First-principles data

cubic In1 N4 Zr3 (Pm-3m, cubic)
functional: SevenNet-l3i5 (machine-learned potential)
E_f: -1.13 eV/atom

Ir4GeSi3 (Pm)
functional: r2SCAN
remark: doubtful: it includes the strain energy of another functional's geometry
E_f: -0.63 eV/atom

trigonal C2 Ge1 Pb3 (P3m1, trigonal)
functional: r2SCAN
remark: doubtful: it includes the strain energy of another functional's geometry
E_f: 1.14 eV/atom

rhombohedral Ge1 Si1 Sn2 (R3m, rhombohedral)
functional: r2SCAN
E_f: 0.08 eV/atom

tetragonal Bi2 Na1 Nb1 O6 (P4mm, tetragonal)
functional: r2SCAN
remark: doubtful: it includes the strain energy of another functional's geometry
E_f: -1.90 eV/atom

tetragonal Ga5 P1 Sb4 (P4/mmm, tetragonal)
functional: LDA
E_f: 0.16 eV/atom

rock-salt GeS (Fm-3m, cubic)
functional: WC
remark: doubtful: it includes the strain energy of another functional's geometry
E_f: -0.29 eV/atom
measured: GeS (orthorhombic, Pnma): formation enthalpy = -69 kJ/mol, or -0.358 eV/atom

hexagonal K1 O4 Sc1 Si1 (P63, hexagonal)
functional: SevenNet-l3i5 (machine-learned potential)
E_f: -2.88 eV/atom